Calculations on Ge on Si's site next to interstitial C in diamond cubic Si (Fd-3m) (charge +1, Cs symmetry) with RPBE at r2SCAN's lattice yield a smallest bond length r(C–Si) at the defect centre (64-site cell, one-point Brillouin-zone sampling) of 1.779 Å.

With RPBE at r2SCAN's lattice, we obtain for the C–Sn complex (C_{O}–Sn_{Si}) in quartz (SiO2) (P3_221) (q = -1, point group C1) a carbon–silicon bond distance in the defect center of 1.798 Å.